Calculated properties

With r²SCAN+rVV10, we obtain for a single Ru atom adsorbed at a close-packed step of Pd(100) (remark: this method missed its lab check on metal adatoms; the adatom is metastable, as it's lower once it enters or rearranges the surface; the slab's magnetism may be an artefact) an E_ads(step foot) relative to the gas-phase atom (negative = exothermic) of -5.357 eV.
Calculations on a single Au adatom at a close-packed step of Ta(110) with r²SCAN+rVV10 (remark: this method missed its lab check on metal adatoms; the slab's magnetism may be an artefact) yield an E_ads(step foot) relative to the gas-phase atom (negative = exothermic) of -5.059 eV.